First-principles data

When a Pt interstitial defect in quartz (SiO2) (space group P3221, trigonal) (charge +1, spin 1/2, about C2 symmetry, nucleus: O with 2 Si at 1.67 Å and 1 Pt at 2.05 Å, 2.05 Å from the atom with the most spin, mean of 2 alike) is calculated with PBEsol on HSE06 geometries, the isotropic ¹⁷O HFCC is -4.93 MHz, the ¹⁷O anisotropic hfi parameter (A∥ − a)/2 is -3.64 MHz, the ¹⁷O quadrupole coupling constant is 5.94 MHz and the site spin magnetisation (Voronoi-cell integration) is 0.025 electrons.

When a substitutional Zr dopant in Cu (space group Fm-3m, cubic) is calculated with LAK + defect scattering theory, the residual resistivity increase per at.% of defects, dilute limit is 12.3 μΩ cm per at.%.

When the gas-phase dissociative electron attachment e⁻ + MoCl(PMe3)2 → MoCl(PMe3)⁻ + PMe3 is calculated with B2GP-PLYP-D3(BJ)//ωB97X-D3(BJ) (remark: not checked against measurements; spin-contaminated; an electronic state is unsure), the thermochemical reaction threshold ΔE(0 K) is 1.03 eV.

We ran RPBE//rev-vdW-DF2 on the surface reaction WF6* + SiCl3* ⟶ WF5* + SiCl3F* on the Si-terminated tetragonal WSi2(112) slab (remark: a much lower path may exist; further bonds break past the saddle) and found that its barrier height from the separately adsorbed reactants is 1.94 eV.

We ran DD-r2SCAN on a Ga vacancy in GaN (lowest formation energy configuration for each q) (remark: the spin is unsure; not checked against measurements) and found that its transition level ε(+/0) measured from the VBM is 1.01 eV, its pressure derivative of the (+1/0) level position above the valence-band maximum is -23 meV/GPa and its pressure coefficient of the (+1/0) transition level relative to the conduction band, as depth below the CBM is 61 meV/GPa.

We ran HSE06 on r2SCAN geometries on a Ga atom (neighbours O at 1.81, 1.86, 1.87 and 1.89 Å; nearest metal Ga at 3.09 Å; 5.15 Å from the defect) at an O vacancy holding one H (charge 0; as H on metal; the missing O was bonded to 2 Ga and 1 Zn; nearest metals Ga at 1.6 Å, Ga at 1.8 Å, Zn at 2.2 Å, Ga at 2.9 Å and Ga at 3.1 Å) in amorphous Ga-Zn oxide (Ga:Zn = 5:1) (remark: a learned potential made the glass; it may ionize in a larger cell; this form is never the stable one in HSE06) and found that its s-like net spin within the atom's PAW radius is 0.007 electrons, its p component of the local spin magnetization in the PAW sphere is 0.003 electrons and its d-orbital spin population in the atom's PAW sphere is 0.001 electrons.

When the V_Ru–O complex in RuSi (space group Pm-3m, cubic) (O coordination: 2 Si + 1 Ru) is calculated with DFT-r2SCAN, the ħω_min of the three O normal modes (frozen host) is 51 meV, the intermediate ħω of the three localized O modes in a rigid host lattice is 57 meV and the ħω_max of the three O modes (fixed host) is 65 meV.

When a single Au adatom at an A step (with a square microfacet) of Au(111) is calculated with r2SCAN+rVV10 (remark: this method missed its lab check on metal adatoms), the step-foot adsorption energy, E_ads = E(slab+atom) − E(slab) − E(atom) is -3.627 eV.

We ran HSE06 on r2SCAN geometries on an O atom (bonded to 3 Ga; 3.06 Å from the defect) at an O vacancy holding two H (charge 0; as two H on metals; the missing O was bonded to 4 Ga; nearest metals Ga at 1.8 Å, Ga at 2.1 Å, Ga at 2.2 Å, Ga at 2.3 Å and Ga at 3.2 Å) in amorphous Ga2O3 (a-Ga2O3) (remark: such values missed their lab check; a learned potential made the glass) and found that its ¹⁷O quadrupole coupling C_Q (eQV_zz/h) is 5.37 MHz.

When the reaction GeH4 → GeH3* + H* on clean (100) surface of Si0.5Ge0.5 with p(2×2) ordering of buckled dimers (1.22 nm² surface unit cell, gas-phase pressure of 10 Pa) is calculated with transition-state theory on r2SCAN+rVV10 (remark: this method missed its lab check on sticking probabilities; a lower path may exist; one random arrangement of the alloy), the Arrhenius activation energy of the surface reaction starting from the adsorbed state at 250 °C is 0.40 eV, the lg(A/s⁻¹) for the forward reaction of the adsorbed reactant, T = 250 °C is 12.3, the common logarithm of the forward reaction rate coefficient (per second, from the adsorbed state) at 250 °C is 8.4, the decadic logarithm of the reverse reaction rate constant, k in s⁻¹, at 250 °C is -4.0 and the log10(forward TOF / s⁻¹) at 250 °C, without the back reaction is 1.9.

We ran RPA+rSE@PBEsol//r2SCAN+rVV10 on SiH4 on 1 ML H-capped Si(110) (one H atop each top Si) (non-dissociative adsorption, θ = 0.80 nm⁻²) (remark: not checked against measurements) and found that its electronic adsorption energy ΔE_ads, exothermic negative is -0.15 eV.

When a Ga atom (bonded to 4 O; 3.24 Å from the defect) at an O vacancy holding one H (charge -1; as H on metal; the missing O was bonded to 1 Ga and 2 Zn; nearest metals Zn at 2.0 Å, Zn at 2.0 Å, Ga at 2.1 Å, In at 2.6 Å and Ga at 3.3 Å) in amorphous In-Ga-Zn-O (In:Ga:Zn = 5:1:3) is calculated with DFT-r2SCAN (remark: not checked against measurements; a learned potential made the glass; metals trap two of the electrons, and in HSE06 such forms are almost never as stable as charge +1; without the cell's charged background, about 0.2 eV higher per unit of positive charge; with the core hole its sign may differ), the initial-state Ga 1s core-level shift (CLS) from the mean Ga binding energy in the defect-free film is 0.66 eV and the initial-state gallium 1s core-electron binding energy minus that of the same atom without the defect is 0.07 eV.

We ran RPBE//r2SCAN+rVV10 on the reaction 1/2 F2(g) → F(surface) on F-covered diamond(100) at 19.8 F atoms/nm², starting from the clean (2×1) symmetric-dimer surface (1.01 nm^2 surface supercell) (remark: r2SCAN+rVV10 missed its lab check on metals; a rebuilt layer, which a real surface needn't reach; r2SCAN+rVV10's magnetism here may be an artefact; this coverage is unstable against its neighbours, or a lower structure was missed) and found that its average ΔE of reaction over the coverage range from zero to the present coverage is -2.60 eV and its mean energy change of the reaction on going from 15.8 nm⁻² to this coverage is -0.03 eV.

We ran r2SCAN-D4//ωB97X-D3(BJ) on RuH⁻ formation from gaseous RuH(CO) by electron-induced dipolar dissociation with loss of CO⁺ (remark: not checked against measurements) and found that its thermochemical reaction threshold ΔE(0 K) is 15.68 eV.

We ran HSE06 on r2SCAN geometries on a Ga atom (bonded to 4 O; 3.62 Å from the defect) at an O vacancy (charge +2; the missing O was bonded to 3 In; nearest metals In at 2.3 Å, In at 2.5 Å, In at 2.7 Å, In at 3.2 Å and Ga at 3.5 Å) in a-InGaZnO4 (cooling rate 270 K/ps) (remark: such values missed their lab check; a learned potential made the glass) and found that its ⁷¹Ga NMR quadrupolar coupling parameter C_Q is 13.5 MHz.

When the reaction Y-O + H2O → Y-OH + H-O of one molecule with one Y-O bond in amorphous Y2O3 (at one 2.18 Å bond picked as typical, with the attacked Y bonded to 6 O, and the leaving O to 5 Y at angles of 85°, 103°, 118° and 150° to the bond, before the molecule comes) is calculated with r2SCAN+rVV10 (remark: a learned potential made the glass), the atoms-in-molecules (AIM) charge on the Y undergoing attack is 2.16 e and the leaving O Bader charge is -1.44 e.

When PF3 on Al/Ir-terminated IrAl(110) is calculated with rev-vdW-DF2, the ΔZPE of adsorption is 0.06 eV, the sum of net atomic Bader charges over the adsorbate is 0.03 e, the Δφ on adsorption at 1.02 nm² per adsorbate is 0.04 eV and the highest harmonic wavenumber of the adsorbate is 833 cm⁻¹.

When Al(N(CH3)2)(CH3)/Al3Ta(110) (Al-terminated) is calculated with RPBE//rev-vdW-DF2 (remark: the same calculation in rev-vdW-DF2 missed its lab check), the formation energy ΔEf with respect to solid aluminum and gaseous CH4, NH3 and H2 is 2.07 eV.

We ran DFT-r2SCAN on an O atom (bonded to 1 In, 2 Ga and 1 Zn; to 1 In, 1 Ga and 1 Zn without the defect; 3.87 Å from the defect) at interstitial H (charge -1; as a hydroxyl; nearest metals Ga at 2.3 Å, Zn at 2.6 Å, Ga at 2.7 Å, Zn at 2.9 Å and Zn at 3.3 Å) in amorphous In-Ga-Zn oxide (In:Ga:Zn = 1:3:2) (remark: such values missed their lab check; a learned potential made the glass; metals trap two of the electrons, and in HSE06 such forms are almost never as stable as charge +1) and found that its ¹⁷O quadrupole coupling C_Q (eQV_zz/h) is 2.63 MHz and its quadrupolar asymmetry parameter ηQ is 0.81.

We ran transition-state theory on rev-vdW-DF2//r2SCAN+rVV10 on the reaction CoCp2 → C10H9Co* + H* (by C-H scission; CoCp2 = bis(cyclopentadienyl)cobalt) at a full inhibitor layer of (dimethylamino)trimethylsilane (bound by SiMe3(NMe2) → SiC5H14N* + ½ H2; 2.0 per nm²) on Co(0001) (clean surface) (1.47 nm² surface unit cell, gas-phase pressure of 10 Pa) (remark: not checked against measurements; assumes that the H is carried off; its electronic state is in doubt; the inhibitors move aside, over an unknown barrier; with estimated vibrations) and found that its log10(r_net / s⁻¹) per site at 150 °C, competing reactions neglected is 2.1, its log10(r_net / s⁻¹) per site at 250 °C, competing reactions neglected is 1.4 and its log10(r_net / s⁻¹) per site at 350 °C, competing reactions neglected is 1.0.

When a C atom (bonded to H and 2 C) of intact adsorbed hexafluoroacetylacetone (enol) on fully oxygen-covered TiN(111), with the O adatoms extending the N sublattice and a third of them carrying H (1.08 nm⁻² coverage) is calculated with r2SCAN+rVV10 (remark: an idealized termination; a bond of the surface opens), the d(C–H) is 1.08 angstrom, the shortest C-C bond distance is 1.34 angstrom, the d_max(C–C) is 1.46 angstrom and the height above the topmost non-hydrogen atom of the adsorbate-free surface is 3.0 angstrom.

When the gas-phase reaction Ru(allyl)2(CO)2 → Ru(allyl)(CO)2 + allyl is calculated with ωB97M-V//PBE0-D3(BJ) (remark: not checked against measurements; unsure, as CCSD(T) disagrees), the DH_298 (bond dissociation enthalpy) is 238.2 kJ/mol, the Gibbs energy change on reaction at 298 K and 1 bar is 176 kJ/mol, the Gibbs energy change on reaction at 500 K and 1 bar is 134 kJ/mol and the Gibbs energy change on reaction at 700 K and 1 bar is 92 kJ/mol.

When an interstitial O2 molecule in amorphous In-Zn oxide (In:Zn = 1:2) (charge -2, as a peroxide ion, with O bonded to Zn at 1.95 Å, Zn at 2.03 Å, Zn at 2.50 Å, and O bonded to In at 2.20 Å, In at 2.22 Å, Zn at 2.48 Å) is calculated with DFT-r2SCAN (remark: a learned potential made the glass), the O–O bond distance is 1.489 angstrom, the harmonic wavenumber of the highest localised defect vibration (host immobilised) is 857 cm⁻¹ and the mean atoms-in-molecules (AIM) charge of that oxygen is -0.71 e.

We ran HSE06 (partly with r2SCAN force constants) + T-matrix and Boltzmann transport on a C interstitial defect in AlN (1E20 defects/cc, defect charge +2, free-carrier scattering off) (remark: the same calculation in r2SCAN missed its lab check on dopants that give free carriers; the defect's scattering is probably a little low; from a small supercell, whose images affect the defect strongly; rough, as a distortion around the defect is nearly unstable) and found that its in-plane (⊥ c) lattice thermal conductivity at 300 K is 99.7 W/(m K) and its κph(300 K) along c is 105 W/(m K).